## Al2SeO6 (Pnnm, No. 58)
r2SCAN results
1D u_rms(Al) at 0 K: 0.042 angstrom
1D u_rms(Se) at 0 K: 0.030 angstrom
1D u_rms(O) at 0 K: 0.048 angstrom

## YCu2O4 (I41/a, No. 88)
r2SCAN results
1D u_rms(Y) at 298 K: 0.064 angstrom
1D u_rms(Cu) at 298 K: 0.065 angstrom
1D u_rms(O) at 298 K: 0.074 angstrom

## ilmenite-type ZnTiO3
r2SCAN results
pressure coefficient of the highest-frequency mode: 3.8 cm-1/GPa
mode gamma of the highest-energy phonon: 1.02
min. Grüneisen γ (modes ≥ 50 cm-1): 0.77
bulk modulus: 191 GPa

## Sr2BiAlS5 (Cmc21, No. 36), CB electrons
r²SCAN with spin–orbit coupling results
peak relaxation-time-normalized power factor at 300 K: 8.2 ×10¹⁰ W/(m K² s)
peak relaxation-time-normalized power factor at 600 K: 16 ×10¹⁰ W/(m K² s)
peak relaxation-time-normalized power factor at 900 K: 20 ×10¹⁰ W/(m K² s)

## Zn2MoO4(SeO3) (P21, No. 4)
HSE06 results
ε∞: 3.37
refractive index (RI): 1.84
linear birefringence: 0.025
reflectance in the transparent region below the gap: 0.087
electronic contribution to the polarizability: 16.1 Å³ per formula unit

## RbKS (Pnma, No. 62), p-type carriers
r²SCAN with spin–orbit coupling results
Seebeck coefficient (1e+18 cm⁻³ doping, 900 K): 867 μV K⁻¹
Seebeck coefficient (1e+19 cm⁻³ doping, 900 K): 669 μV K⁻¹
Seebeck coefficient (1e+20 cm⁻³ doping, 900 K): 471 μV K⁻¹
Seebeck coefficient (1e+21 cm⁻³ doping, 900 K): 278 μV K⁻¹

## wollastonite-2M (CaSiO3), 300 K
r2SCAN results
median mean free path (MFP) of heat-conducting phonons: 39 nm
median group velocity vg of the heat carriers: 3.8 km/s
median relaxation time of heat-carrying phonons: 8.6 ps

## monoclinic Cu2O(SeO3)
r2SCAN results
isochoric specific heat capacity (298 K): 0.498 J/(g K)

## Mg3BN3 (P63/m)
r2SCAN results
vibrational frequency with the highest IR intensity: 1002 cm-1
highest infrared intensity among the vibrational modes: 2806 km/mol
total infrared intensity: 6594 km/mol
highest infrared-active longitudinal optical mode frequency: 1115 cm-1

## parsonsite (Pb2UO2(PO4)2), 300 K
r2SCAN results
100 × F_cubic/F_harmonic at classical thermal displacements: 14
percentage contribution of four-phonon processes to the scattering of heat-carrying phonons: 20
wave-like tunneling share of κL in percent: 27

## Hf2TiNi2Pd2As4 (Pm, No. 6), p-type carriers
HSE06 with spin–orbit coupling results
Seebeck coefficient (1e+18 cm⁻³ doping, 600 K): 1 μV K⁻¹
Seebeck coefficient (1e+19 cm⁻³ doping, 600 K): 2 μV K⁻¹
Seebeck coefficient (1e+20 cm⁻³ doping, 600 K): 14 μV K⁻¹
Seebeck coefficient (1e+21 cm⁻³ doping, 600 K): 43 μV K⁻¹

## X2-Lu2SiO5 (C2/c), at 600 K
r2SCAN results
median mean free path (MFP) of heat-conducting phonons: 15 nm
median group velocity vg of the heat carriers: 2.5 km/s
median relaxation time of heat-carrying phonons: 5.1 ps